Simulation summary

When Mn3Se2 (space group P4mm, no. 99) ([100], [001] shear strain component = +4.5%) is calculated with GGA-PBEsol, the mean distance to the nearest neighbour is 2.389 Å, the shortest distance from Mn to its first shell of neighbours is 2.359 Å and the longest distance from Mn to its first shell of neighbours is 2.609 Å.
We ran GGA-PBEsol on Cu6GaSn (space group Pmm2) (+1.6% biaxial strain in the (001) plane, other dimensions held) and found that its mean distance to the nearest neighbour is 2.588 Å, its shortest distance from Sn to its first shell of neighbours is 2.686 Å and its longest distance from Sn to its first shell of neighbours is 2.725 Å.